Calculated properties

Q: What does DD-RSH-CAM give for interstitial C (C_i) in indium aluminum phosphide (InAlP2) (space group P-4m2)?
A: The d_min(C–P), q = +2 is 1.74 Å, the d_min(C–P), q = +1 is 1.78 Å, the d_min(C–P), q = 0 is 1.71 Å, the d_min(C–P), q = -1 is 1.77 Å and the d_min(C–P), q = -2 is 1.83 Å.